Calculated properties

LAK on r2SCAN geometries gives an In atom (bonded to 5 O; 3.97 Å from the defect) (the higher in coupling of 2 such) at an O vacancy holding one H (charge +1; as H on metal; the missing O was bonded to 3 In and 1 Zn; nearest metals In at 1.8 Å, In at 2.0 Å, Zn at 2.2 Å, In at 2.4 Å and In at 3.4 Å) in amorphous InZnO_x (In/Zn = 5/1) (remark: such values missed their lab check, which had only other elements; a learned potential made the glass; includes a lasting rearrangement of the glass) a ¹¹⁵In NMR quadrupolar coupling parameter C_Q of 212 MHz.
r2SCAN with semicore states predicts that an In atom (bonded to 6 O at 2.08 to 2.31 Å) in amorphous In-Ga-Zn-O (In:Ga:Zn = 3:2:1) (defect-free, melt-quenched sample 5) (remark: such values missed their lab check, which had only other elements; a learned potential made the glass) has a ¹¹⁵In NMR quadrupolar coupling parameter C_Q of 249 MHz.
r²SCAN predicts that an In atom (bonded to 6 O; 3.09 Å from the defect) at interstitial H (charge +1; as a hydroxyl; nearest metals Ga at 2.4 Å, In at 2.6 Å, In at 2.7 Å, In at 2.9 Å and In at 3.1 Å) in amorphous InGaO_x (In/Ga = 3/1) (remark: such values missed their lab check, which had only other elements; a learned potential made the glass) has a ¹¹⁵In NMR quadrupolar coupling parameter C_Q of -164 MHz and a quadrupole asymmetry parameter η of 0.64.
LAK on r2SCAN geometries predicts that an In atom (bonded to 6 O at 2.12 to 2.25 Å) in amorphous InGaO_x (In/Ga = 2/1) (defect-free, melt-quenched sample 8) (remark: such values missed their lab check, which had only other elements; a learned potential made the glass) has a ¹¹⁵In NMR quadrupolar coupling parameter C_Q of -121 MHz.
r²SCAN predicts that an In atom (with a share of the trapped electrons; neighbours O at 2.12, 2.23, 2.36 and 2.37 Å; nearest metal Zn at 2.66 Å; 3.88 Å from the defect) at an O vacancy with one H 6.0 Å away (charge -1; as H on metal; the missing O was bonded to 1 In and 2 Ga; the metals nearest to the vacant site are In at 2.0 Å, Zn at 2.3 Å, Ga at 2.5 Å, Ga at 3.0 Å and In at 3.1 Å) in amorphous In-Ga-Zn-O (In:Ga:Zn = 2:3:1) (remark: such values missed their lab check, which had only other elements; a learned potential made the glass; it may ionize in a larger cell; metals trap two of the electrons, and in HSE06 such forms are almost never as stable as charge +1) has a ¹¹⁵In NMR quadrupolar coupling parameter C_Q of -224 MHz and a quadrupole asymmetry parameter η of 0.63.
r²SCAN predicts that an In atom (bonded to 6 O; 3.33 Å from the defect) at interstitial H (charge +1; as a hydroxyl; nearest metals In at 2.4 Å, Zn at 2.6 Å, In at 2.6 Å, In at 2.9 Å and Ga at 3.0 Å) in amorphous In-Ga-Zn-O (In:Ga:Zn = 3:1:1) (remark: such values missed their lab check, which had only other elements; a learned potential made the glass; the sign means little, as η is near 1) has a ¹¹⁵In NMR quadrupolar coupling parameter C_Q of -121 MHz and a quadrupole asymmetry parameter η of 0.99.
r²SCAN predicts that an In atom (bonded to 6 O; 3.02 Å from the defect) at interstitial H (charge +1; as a hydroxyl; nearest metals In at 2.6 Å, In at 2.7 Å, In at 2.8 Å, In at 2.9 Å and In at 3.0 Å) in amorphous InZnO_x (In/Zn = 2/1) (remark: such values missed their lab check, which had only other elements; a learned potential made the glass) has a ¹¹⁵In NMR quadrupolar coupling parameter C_Q of 130 MHz and a quadrupole asymmetry parameter η of 0.69.
HSE06 on r2SCAN geometries predicts that an In atom (bonded to 5 O; 2.67 Å from the defect) at an O vacancy holding one H (charge -1; as H on metal; the missing O was bonded to 2 In and 2 Ga; nearest metals Ga at 2.3 Å, In at 2.3 Å, Ga at 2.5 Å, In at 2.7 Å and Ga at 2.8 Å) in amorphous In-Ga oxide (In:Ga = 1:1) (remark: such values missed their lab check, which had only other elements; a learned potential made the glass; it may ionize in a larger cell; metals trap two of the electrons, and in HSE06 such forms are almost never as stable as charge +1) has a ¹¹⁵In NMR quadrupolar coupling parameter C_Q of 335 MHz.